orthorhombic La3Co2TlSn6 [No. 65] / r²SCAN+rVV10 / energy width of the hyperbolic regime: 0.00 eV / chroma √(a*² + b*²): 1 / L*: 76 / color coordinate a*: 1 / colour coordinate b*: 0.0 / lowest principal plasma energy: 2.02 eV
rhombohedral ThRh4Zn3 [No. 166] / DFT-r2SCAN / computed energy band gap: 0.00 eV